DFT results

With vdW-DF-cx, we obtain for trigonal ordered Si0.5Ge0.5 (space group P-3m1) an energy relative to the zinc blende structure of 8.94 meV/atom.